Calculated properties

* TiAuIn (space group P6₃/mmc, #194): r²SCAN Au-site Vzz -11.1 ×10²¹ V/m², electric field gradient asymmetry η at the gold nucleus 0.00
* SrHfZrIr₂ (space group I4̄m2, #119): r²SCAN Hf-site Vzz 20.6 ×10²¹ V/m²
* TaCrPt₂ (space group P4/mmm, #123): r²SCAN Pt-site Vzz -6.49 ×10²¹ V/m², electric field gradient asymmetry η at the platinum nucleus 0.14
* V₂Ir₂Pd (space group P4/mbm, #127): r²SCAN Ir-site Vzz -4.34 ×10²¹ V/m², electric field gradient asymmetry η at the iridium nucleus 0.26
* Zr₃Mn₂Pt (space group P4/mmm, #123): r²SCAN Pt-site Vzz -19.5 ×10²¹ V/m², electric field gradient asymmetry η at the platinum nucleus 0.00
* LaAuO₃ (space group Pbcm, #57): r²SCAN Au-site Vzz 20.0 ×10²¹ V/m², electric field gradient asymmetry η at the gold nucleus 0.04
* Sr2IrSi (space group R3m): r2SCAN+rVV10 Ir-site Vzz 20.5 ×10²¹ V/m², electric field gradient asymmetry η at the iridium nucleus 0.00, magnitude of e²qQ/h at the Ir site 405 MHz, highest Ir NQR frequency 202 MHz
* Au₆Sn₁₂Ge (space group R3̄, #148): r²SCAN Au-site Vzz -2.21 ×10²¹ V/m², electric field gradient asymmetry η at the gold nucleus 0.64, magnitude of e²qQ/h at the Au site 29.2 MHz, highest Au NQR frequency 15.6 MHz, Ge-site Vzz 0.44 ×10²¹ V/m²
* Zr₃AuZn₈ (space group R3m, #160): r²SCAN Au-site Vzz -0.61 ×10²¹ V/m², electric field gradient asymmetry η at the gold nucleus 0.00, magnitude of e²qQ/h at the Au site 8.13 MHz, highest Au NQR frequency 4.07 MHz
* NbAuZn₄ (space group P6/mmm, #191): r²SCAN Au-site Vzz -27.5 ×10²¹ V/m², electric field gradient asymmetry η at the gold nucleus 0.00
* AuSnF (space group C2, #5): r²SCAN Au-site Vzz 26.2 ×10²¹ V/m², electric field gradient asymmetry η at the gold nucleus 0.02, magnitude of e²qQ/h at the Au site 346 MHz, highest Au NQR frequency 173 MHz
* LaScAu₄In₂ (space group R3̄m, #166): r²SCAN La-site Vzz 0.07 ×10²¹ V/m², electric field gradient asymmetry η at the lanthanum nucleus 0.00, magnitude of e²qQ/h at the La site 0.341 MHz, highest La NQR frequency 0.073 MHz